Computed values

formula  symmetry  system  theory  remark  result
cristobalite-type boron phosphate  -  biaxially strained by +1% in the (001) plane  r²SCAN  doubtful  hole conductivity effective mass (directional harmonic mean) 3.649 m₀
PtCu3  Pm-3m  -  GGA-PBE  doubtful  ⟨vF⟩ 5.388 10⁵ m/s
lonsdaleite silicon  -  sheared by +2.25% between the [1-100] and [11-20] axes  PET-MAD-S 1.6 (machine-learned potential)  -  strain energy 1.545 meV atom⁻¹; shearing stress (τ) 1.176 GPa
RuCu2  I4/mmm  -  r²SCAN  -  formation energy per atom 0.23 eV per atom
c-boron nitride  -  biaxially strained by +2% in the (110) plane  GGA-PBE  -  CBM effective mass 0.39 m₀
Sn3SiO8  Immm  -  GGA-PBEsol  -  vL (polycrystal) 7.127 km s⁻¹; aggregate shear-wave velocity VS 3.756 km s⁻¹; θD from the mean sound velocity 560.8 K
ZrNbMoC2  R3m  -  GGA-PBEsol  -  average volume per atom 13.0 Å3/atom
L10 PtZn  -  at p = 2.5 GPa  GGA-PBEsol  -  bulk modulus B 217 GPa